DFT results

## AuCu3-type ThSn₃ [#221]
GGA-PBEsol results
formation energy: -0.52 eV/atom

## GeSi₄C₅ [#8], at 12 GPa
GGA-PBE results
volume: 10.3 Å³/atom

## ZrTi3O8 [Immm]
GGA-PBEsol results
mean electron effective mass: 0.96 m_e

## ScGaN₂ [#8], biaxial ε_∥ = -1.5%, (001) plane
PET-OMat-S (machine-learned potential) results
energy relative to the unstrained cell: 3.609 meV/atom
mean in-plane stress, positive in tension: -2.959 GPa

## Hf₂Ti₂S₇Se [#8]
GLLB-SC results
hole mass (harmonic mean over directions): 0.722 m_e

## NbWAl₁₀ [#148], uniaxial [0001] strain of +2%, laterally clamped
r²SCAN results
density of states within about 0.4 eV of the Fermi level: 0.214 states/eV per atom
energy relative to the unstrained cell: 5.523 meV/atom
uniaxial stress, positive in tension: 5.545 GPa

## NaH2AlCO5 [Imma], -1% uniaxial strain along [001]
GGA-PBEsol results
energy relative to the unstrained cell: 0.255 meV/atom
uniaxial stress, positive in tension: -0.714 GPa

## CoNiGeSi [Pmm2], -3% biaxial strain in the (100) plane
r²SCAN results
volume: 11.8 Å³/atom